Simulation summary

## 7 at.% F-doped silica glass (SiOF) modeled as Si36F8O68, reaction Si-F + H2S → Si-SH + HF of one molecule with one Si-F bond, at one 1.58 Å bond picked for a low transition state and for a low product, with the attacked Si bonded to 1 F and 3 O, and the leaving F to 1 Si, with the molecule beside it, before it reacts
r²SCAN+rVV10 results
remark: the glass is a bond-switching model
Si(attacked)–F(leaving) distance: 1.58 angstrom
Si–S_mol distance at the attacked Si: 6.18 angstrom
distance between the S of the molecule and the transferred H: 1.34 angstrom
distance of the transferred hydrogen atom from the leaving fluorine atom: 4.21 angstrom